DFT results

According to HSE06, TlBiTeSe (C2/m) has a calculated energy band gap of 0.70 eV.
At the PBE level, Pb3SiGe4 (P3m1) shows a DOS within ~0.2 eV of EF of 0.339 states/eV per atom.
According to r²SCAN, RuCo3PtSi10 (Imm2) has a DOS within ~0.4 eV of EF of 0.350 states/eV per atom.
According to PBE, Ge5C7 (P3m1) (remark: without LO-TO splitting) has a highest phonon wavenumber at q = 0 (without LO–TO splitting) of 1134 cm-1.
According to LAK, In2Ga2Sb3As (R3m) (remark: doubtful: it includes the strain energy of another functional's geometry) has an E_form of -0.31 eV per atom.
At the r2SCAN+rVV10 level, RuIr3Ni2Si3 (P3m1) (-3% strain along the [0001] axis, no transverse cell relaxation) shows a DOS within ~0.2 eV of EF of 0.633 states/eV per atom.
According to PBE, TaVN2 (P-6) (under biaxial strain of -1% in the (0001) plane) has an atomic volume of 10.5 Å³ per atom.
According to PBE+D3(BJ), HgZnSiSe2S2 (P-4) has a calculated direct gap Eg,dir of 1.453 eV.